Simulation summary

[PBEsol] Sn3Si7 (I-4m2), -1.5% biaxial strain in the (001) plane, other dimensions held: lowest Γ-point phonon frequency excluding acoustic modes (imaginary reported as negative) = 21.28 1/cm